Y3CuO6 (P-1), (1-10) surface, ending in O over O and O, from the bulk band edges
functional: DFT (r2SCAN)
ionization potential: 6.3 eV